{"compound": "amorphous indium gallium zinc oxide with an atomic ratio of In:Ga:Zn = 4:2:3", "system": "O atom (bonded to 1 In and 2 Ga; 2.10 Å from the defect) at an O vacancy holding two H (charge +2; as one H on metal and a hydroxyl; the missing O was bonded to 3 In; nearest metals In at 2.1 Å, In at 2.5 Å, Zn at 2.8 Å, In at 2.9 Å and Zn at 3.4 Å)", "method": "HSE06 on r2SCAN geometries", "remark": "such values missed their lab check; a learned potential made the glass", "C_Q (e²qQ/h) of ¹⁷O [MHz]": 4.27}
{"compound": "amorphous InGaZnO4 generated with a cooling rate of 3 K/ps", "system": "O atom (bonded to 1 In, 1 Ga and 1 Zn; 2.66 Å from the defect) at an O vacancy holding one H (charge -1; as H on metal; the missing O was bonded to 2 Ga and 1 Zn; nearest metals Zn at 1.4 Å, Ga at 1.4 Å, Ga at 2.0 Å, Zn at 3.4 Å and Zn at 3.7 Å)", "method": "LAK on r2SCAN geometries", "remark": "such values missed their lab check; a learned potential made the glass; it may ionize in a larger cell; metals trap two of the electrons, and in HSE06 such forms are almost never as stable as charge +1", "C_Q (e²qQ/h) of ¹⁷O [MHz]": 5.07}
{"compound": "amorphous indium gallium zinc oxide with an atomic ratio of In:Ga:Zn = 1:3:6", "system": "O atom (bonded to 1 In and 3 Zn; 3.38 Å from the defect) at interstitial H (charge +1; as a hydroxyl; nearest metals Zn at 2.4 Å, Zn at 2.5 Å, Zn at 2.7 Å, Ga at 2.9 Å and In at 2.9 Å)", "method": "LAK on r2SCAN geometries", "remark": "such values missed their lab check; a learned potential made the glass", "C_Q (e²qQ/h) of ¹⁷O [MHz]": 3.42}
{"compound": "amorphous indium gallium zinc oxide with an atomic ratio of In:Ga:Zn = 3:1:2", "system": "O atom (bonded to 3 In and 1 Zn at 1.99 to 2.31 Å), defect-free, melt-quenched sample 1", "method": "HSE06 on r2SCAN geometries", "remark": "such values missed their lab check; a learned potential made the glass", "C_Q (e²qQ/h) of ¹⁷O [MHz]": -1.58}
{"compound": "amorphous indium gallium zinc oxide with an atomic ratio of In:Ga:Zn = 3:2:1", "system": "O atom (bonded to 2 In, 1 Ga and 1 Zn; 2.59 Å from the defect) at an O vacancy holding one H (charge -1; as H on metal; the missing O was bonded to 2 In and 1 Zn; nearest metals In at 2.0 Å, Zn at 2.3 Å, In at 2.5 Å, Ga at 2.8 Å and Ga at 3.4 Å)", "method": "LAK on r2SCAN geometries", "remark": "such values missed their lab check; a learned potential made the glass; it may ionize in a larger cell; metals trap two of the electrons, and in HSE06 such forms are almost never as stable as charge +1", "C_Q (e²qQ/h) of ¹⁷O [MHz]": -3.30}
{"compound": "amorphous In-Ga-Zn oxide (In:Ga:Zn = 5:1:3)", "system": "O atom (bonded to 2 In and 2 Zn; 3.04 Å from the defect) at an O vacancy (charge 0; the missing O was bonded to 2 In and 2 Zn; nearest metals Zn at 1.7 Å, Zn at 1.8 Å, In at 2.4 Å, In at 2.7 Å and Zn at 2.7 Å)", "method": "LAK on r2SCAN geometries", "remark": "such values missed their lab check; a learned potential made the glass", "C_Q (e²qQ/h) of ¹⁷O [MHz]": -1.75}
{"compound": "amorphous indium gallium zinc oxide with an atomic ratio of In:Ga:Zn = 1:4:1", "system": "O atom (bonded to 2 In and 1 Ga; to 2 In and 2 Ga without the defect; 2.75 Å from the defect) at interstitial H (charge -1; as H on metal; nearest metals Ga at 1.6 Å, Ga at 2.9 Å, Ga at 3.1 Å, In at 3.2 Å and In at 3.2 Å)", "method": "LAK on r2SCAN geometries", "remark": "such values missed their lab check; a learned potential made the glass; usually not the lowest form at this charge; includes a lasting rearrangement of the glass", "C_Q (e²qQ/h) of ¹⁷O [MHz]": 5.37}
{"compound": "amorphous In-Zn oxide (In:Zn = 1:5)", "system": "O atom (bonded to 4 Zn; 2.71 Å from the defect) at interstitial H (charge +1; as a hydroxyl; nearest metals Zn at 2.4 Å, Zn at 2.5 Å, Zn at 2.5 Å, Zn at 2.6 Å and Zn at 2.7 Å)", "method": "r2SCAN meta-GGA", "remark": "such values missed their lab check; a learned potential made the glass; includes a lasting rearrangement of the glass", "C_Q (e²qQ/h) of ¹⁷O [MHz]": 2.26, "electric field gradient asymmetry parameter": 0.82}
{"compound": "amorphous indium gallium zinc oxide with an atomic ratio of In:Ga:Zn = 5:1:6", "system": "O atom (bonded to 1 In and 3 Zn; 3.09 Å from the defect) at interstitial H (charge -1; as H on metal; nearest metals In at 1.9 Å, Zn at 1.9 Å, Zn at 2.4 Å, In at 2.5 Å and Ga at 3.2 Å)", "method": "r2SCAN meta-GGA", "remark": "such values missed their lab check; a learned potential made the glass; usually not the lowest form at this charge; the sign means little, as η is near 1", "C_Q (e²qQ/h) of ¹⁷O [MHz]": -2.01, "electric field gradient asymmetry parameter": 0.93}
{"compound": "amorphous indium gallium zinc oxide with an atomic ratio of In:Ga:Zn = 1:3:2", "system": "O atom (bonded to 3 Ga and 1 Zn; 3.37 Å from the defect) at an O vacancy holding two H (charge 0; as two H on metals; the missing O was bonded to 2 Ga and 1 Zn; nearest metals Ga at 1.7 Å, Zn at 2.0 Å, Ga at 2.0 Å, Ga at 3.1 Å and In at 3.4 Å)", "method": "r2SCAN meta-GGA", "remark": "such values missed their lab check; a learned potential made the glass", "C_Q (e²qQ/h) of ¹⁷O [MHz]": -1.09, "electric field gradient asymmetry parameter": 0.87}
{"compound": "amorphous In-Ga-O with In:Ga = 3:1", "system": "O atom (bonded to 3 In; to 3 In and 1 Ga without the defect; 2.56 Å from the defect) at an O vacancy holding one H (charge +1; as H on metal; the missing O was bonded to 4 In; nearest metals In at 2.0 Å, In at 2.4 Å, In at 2.5 Å, In at 2.6 Å and In at 3.2 Å)", "method": "HSE06 on r2SCAN geometries", "remark": "such values missed their lab check; a learned potential made the glass", "C_Q (e²qQ/h) of ¹⁷O [MHz]": 3.42}
{"compound": "amorphous In-Ga-Zn oxide (In:Ga:Zn = 1:1:2)", "system": "O atom (bonded to 1 Ga and 3 Zn; 3.93 Å from the defect) at an O vacancy (charge 0; the missing O was bonded to 2 In and 2 Zn; nearest metals Zn at 1.7 Å, In at 2.2 Å, In at 2.6 Å, Zn at 3.0 Å and Ga at 3.1 Å)", "method": "r2SCAN meta-GGA", "remark": "such values missed their lab check; a learned potential made the glass", "C_Q (e²qQ/h) of ¹⁷O [MHz]": -1.92, "electric field gradient asymmetry parameter": 0.67}